First-principles data

| compound | space group | system | theory | remark | result |
|---|---|---|---|---|---|
| gas-phase ion-pair formation e⁻ + SiCl2(NHMe2) → SiCl2⁻ + HNMe2⁺ + e⁻ | - | - | CCSD(T)//ωB97X-D3(BJ) | not checked against measurements | thermochemical threshold energy at 0 K 8.35 eV |
| diamond cubic Si | Fd-3m | Mn on Si's site, with the pure elements as reservoirs | rev-vdW-DF2 with HSE06 band edges | not checked against measurements | formation energy with Fermi level in mid gap 2.17 eV; most stable charge with Fermi level in mid gap 0.00 e |
| clean (010)-oriented NiSi surface (Pnma convention, b shorter than a and c) | - | surface Si atom (bonded to 4 Ni, and to N of the adsorbate; 0.2 Å above the adsorbate-free surface's top heavy atom) beside intact adsorbed N2O, adsorbed at an areal density of 0.89/nm² | r²SCAN ΔSCF on r²SCAN+rVV10 geometries | its lab check passed, but had no case like this; the thin slab distorts; the surface is metastable, as it has a lower form; at best metastable, as a reacted form is lower; a bond of the surface opens | core-level Si 2p3/2 binding energy (from the Fermi level, calibrated to one measured line) 99.60 eV; core-level Si 2p3/2 binding-energy shift (relative to the substrate's own line) 0.03 eV; initial-state part of the Si 2p3/2 shift (relative to the substrate's own line) 0.14 eV; final-state (screening) part of the Si 2p3/2 shift (relative to the substrate's own line) -0.11 eV |
| tetragonal (P42/nmc) HfO2 with Si on 6.25% of the cation sites | - | clamped to the polar phase's (111) plane at -1% biaxial strain, in its own lowest orientation, one quasi-random Hf30Si2O64 cell | r²SCAN+rVV10 | this method missed its lab check; the tetragonal cell is distorted, and is tetragonal only on average | energy relative to the polar Pca21 film -30.4 meV per formula unit |
| rutile TiO2/HfO2 (001) superlattice | - | 3 and 3 cation planes in turn, stress-free, space group Pm, the ideal rutile cell's axes a ≤ b, single domain at 0 K and fixed strain | r²SCAN+rVV10 with PBEsol's Born charges and ε∞ | this method missed its lab check; functionals give different space groups; the cell is polar, so this may be a frozen ferroelectric's response; undoped rutile TiO2 comes out much too soft | lowest principal static permittivity 59.1; middle principal static permittivity 63.0; highest principal static permittivity 170 |
| HCOOH* → HCOO* + H* on Rh(211) | - | - | harmonic transition-state theory on r²SCAN+rVV10//rev-vdW-DF2 | the same calculation in rev-vdW-DF2 missed its lab check on barriers; the slab's lower magnetic state isn't used | log10 of the forward rate constant in s⁻¹ (200 °C) 11.0; log10 of the forward rate constant in s⁻¹ (300 °C) 11.3; log10 of the forward rate constant in s⁻¹ (400 °C) 11.5; log10 of the backward rate constant in s⁻¹ (300 °C, per site at unit coverages) 2.4; log10 of the reaction probability per collision from the gas (300 °C) 0.0 |
| amorphous SiO2 (4.1 OH/nm²) | - | etch step (*O)SiF3 + HF(g) → *OH + SiF4(g) (HF breaking the last Si-O back bond, with a neighbouring group of the surface as the proton's relay; once the site has reacted with 2 HF), initial bond lengths at one Si site: Si–F 1.56, 1.57, 1.57 Å, Si–O 1.60 Å, cell area 1.45 nm² | r²SCAN+rVV10 | not checked against measurements; one patch of a glass that a learned potential made; one site of one small amorphous model; the surface is metastable, as it has a lower form | adsorption energy before reaction (negative if bound) -0.65 eV; reaction energy (from the separated reactants to the separated products) -0.21 eV; reaction energy (from the separated reactants to the adsorbed products, before desorption) -0.56 eV; desorption energy of the gaseous product 0.35 eV |
| a-InGaZnO4 cooled at a rate of 270 × 10¹² K/s | - | O atom (bonded to 3 In and 1 Zn; 3.06 Å from the defect) at an O vacancy holding one H (charge -1; as H on metal; the missing O was bonded to 1 In, 1 Ga and 2 Zn; nearest metals Ga at 1.9 Å, Zn at 2.1 Å, In at 2.3 Å, Ga at 2.4 Å and Zn at 2.5 Å) | HSE06 on r²SCAN geometries | such values missed their lab check; a learned potential made the glass; metals trap two of the electrons, and in HSE06 such forms are almost never as stable as charge +1 | quadrupole coupling C_Q of ¹⁷O 3.42 MHz |
| silicon-rich hydrogenated amorphous silicon nitride (SiN:H) with 13% H (modelled as Si52N56H16) | - | reaction Si-N + H2 → Si-H + H-N of one molecule with one Si-N bond, lowest found in a search over such bonds | rev-vdW-DF2 on r²SCAN+rVV10 geometries | the same calculation in r2SCAN+rVV10 missed its lab check on reaction energies; the glass is a bond-switching model | reaction energy (from the free gas and the empty glass, negative if favourable) -0.52 eV |
| gaseous GaMe3(OMe2) | - | name: (dimethyl ether)trimethylgallium | ωB97X-D3(BJ) | - | Hirshfeld charge on the Ga atom 0.41 e; Hirshfeld charge on each methyl ligand -0.21 e; Hirshfeld charge on the dimethyl ether ligand 0.23 e |
| rutile SnO2 | P42/mnm, tetragonal | antimony-on-tin substitution | HSE | - | distance from the Sb atom to its nearest neighbour, O (charge +1) 1.99 Å; displacement of the Sb atom from the lattice site (charge +1) 0.00 Å |
| gas-phase reaction NbCl4(NEt2) → NbCl4 + NEt2 | - | - | a collision-limit estimate on ωB97M(2)//PBE0-D3(BJ) | not checked against measurements | log10 of an upper bound on the high-pressure rate constant in s⁻¹ (200 °C) -8.5; log10 of an upper bound on the high-pressure rate constant in s⁻¹ (300 °C) -3.6; log10 of an upper bound on the high-pressure rate constant in s⁻¹ (400 °C) -0.1 |
| zinc-blende Si0.5Ge0.5 | - | phosphorus–vacancy complex (P_Si–v_Si), an ordered alloy, charge 0, spin 1/2, about C1 symmetry, nucleus: Si with 4 Ge at 2.40 to 2.49 Å, 5.81 Å from the atom with the most spin | HSE | the ground state is unsure; the isotropic part lacks core polarization | isotropic ²⁹Si hyperfine coupling a -31.2 MHz; axial ²⁹Si hyperfine coupling b (A∥ = a + 2b) -4.98 MHz |
| an adlayer of Al(CH3) on Ir(111) | - | 1.03 nm² cell | r²SCAN+rVV10//rev-vdW-DF2 | not checked against measurements | mean formation energy per adsorbate (9.7 per nm², against Al(s), CH4(g) and H2(g)) -1.46 eV |
| a free-standing (100) film of 8 cation layers cut from anatase (I41/amd) TiO2 | - | 2×1 cell, with 4 HCl taken up on each face per 72 Å² cell | r²SCAN+rVV10 | not checked against measurements | surface stress along the cell's 7.55 Å edge (positive if tensile) 0.40 N/m; surface stress perpendicular to the cell's 7.55 Å edge (positive if tensile) 0.15 N/m; magnitude of the shear surface stress along the cell's 7.55 Å edge 0.03 N/m |
| formation of MoO2(HCl)N* from MoO2(NH)Cl* on the Mo/N-terminated (001) surface of β-Mo2N | - | - | optB88-vdW//rev-vdW-DF2 | this method puts whole depositions too far uphill; the program warned about an electronic state | reaction energy (each species adsorbed separately) 2.28 eV |
| Ni5Al3 | Cmmm, orthorhombic | aluminum antisite on the nickel site paired with nickel interstitial, lowest-energy configuration of this type found, a < b | RPBE + dilute-defect thermodynamics | not checked against measurements | effective (Arrhenius) formation energy at 300 °C (stoichiometric crystal) 3.60 eV; effective (Arrhenius) formation energy at 300 °C (0.2 at.% excess Al) 3.34 eV; effective (Arrhenius) formation energy at 300 °C (0.2 at.% excess Ni) 3.86 eV |
| bare W(110) | - | reaction Hf(NMe2)4 → Hf(NMe2)3* + NMe2* (Hf(NMe2)4 = tetrakis(dimethylamido)hafnium) at a full inhibitor layer of 1-hexyne (bound by BuCCH → C6H9* + ½ H2; 5.4 per nm²), 1.48 nm² cell | rev-vdW-DF2//r²SCAN+rVV10 | not checked against measurements; from a constrained structure, not a true saddle | transition-state energy (relative to the separated reactants) 5.83 eV; activation barrier (from the adsorbed state) 6.38 eV; shift of the transition-state energy by the inhibitor (inhibited less uninhibited surface, each at its best site) 8.83 eV |
| a single W adatom on bare tetragonal W2N(001), of the β-Mo2N type | - | unreacted with the surface | r²SCAN+rVV10 | this method missed its lab check; rests on an intact structure that is metastable against reacting with the surface; the slab's magnetism may be an artefact; the surface is metastable, as it has a lower form | binding energy against the free atom (positive if bound) 5.80 eV |
| wurtzite Al0.67Sc0.33N with Y on 8.33% of the cation sites | - | (0001) film at 0% biaxial strain, one quasi-random Al28Sc16Y4N48 cell, single domain | r²SCAN+rVV10 | not checked against measurements | elastic constant C11 277 GPa; elastic constant C12 149 GPa; elastic constant C13 132 GPa; elastic constant C33 195 GPa; elastic constant C44 96 GPa |
| loss of one H atom from adsorbed Si3H8 to the surface, forming SiH3SiH2SiH2* and H*, on Si-terminated NbSi2(10-12) | - | - | harmonic transition-state theory on RPBE//rev-vdW-DF2 | it probably has a faster way to split | log10 of the forward rate constant in s⁻¹ (200 °C) 12.9; log10 of the forward rate constant in s⁻¹ (300 °C) 12.9; log10 of the forward rate constant in s⁻¹ (400 °C) 12.9; log10 of the backward rate constant in s⁻¹ (300 °C, per site at unit coverages) 6.5; log10 of the reaction probability per collision from the gas (300 °C) -4.6 |
| HfZrO4 | Pc | Ge on Hf's site, polar orthorhombic phase, Hf and Zr in alternate (001) planes, charge -1, spin 1/2, about C1 symmetry, nucleus: Zr with 7 O at 2.06 to 2.29 Å, 3.45 Å from the atom with the most spin | PBEsol on HSE06 geometries | this charge is never the stable one; the isotropic part lacks core polarization | axial ⁹¹Zr hyperfine coupling b (A∥ = a + 2b) -0.85 MHz |
| (2×2)-O_hcp/Ru(0001) at θ_O = 0.25 | - | surface Ru atom (bonded to H and 9 Ru, and to Si of the adsorbate; 1.1 Å below the adsorbate-free surface's top heavy atom) beside reacted SiH3(NiPr2) (split into C6H14NSi (on O and Ru) and 3 × H (on Ru)), adsorbed at an areal density of 0.99/nm² | PBEsol ΔSCF on r²SCAN+rVV10 geometries | its lab check passed, but had no case like this; other products may be lower | core-level Ru 3d5/2 binding energy (from the Fermi level, calibrated to one measured line) 279.83 eV; core-level Ru 3d5/2 binding-energy shift (relative to the substrate's own line) -0.16 eV |
| the gas-phase dissociative electron attachment e⁻ + ScMe → Sc + CH3⁻ | - | - | ωB97M-V//ωB97X-D3(BJ) | not checked against measurements; spin-contaminated | thermochemical threshold energy at 0 K 2.21 eV |